{"compound": "C40 VSi2", "space_group": "P6222", "method": "HISS", "calculated band gap [eV]": 0.00, "measured": "band gap = 0 eV (a metal, no gap)"}
{"compound": "Cu7P", "space_group": "Fm-3m", "method": "MN15-L", "calculated band gap [eV]": 0.00}
{"compound": "CsLiSe2Zn", "space_group": "I-4m2", "method": "r²SCAN", "calculated band gap [eV]": 2.52}
{"compound": "HfS6SnZr", "space_group": "Cm", "method": "HSE", "calculated band gap [eV]": 1.54}